hybrid DFT (HSE06) gives beryllium tungstate (BeWO₄) in #216 a formation energy of -2.4 eV per atom.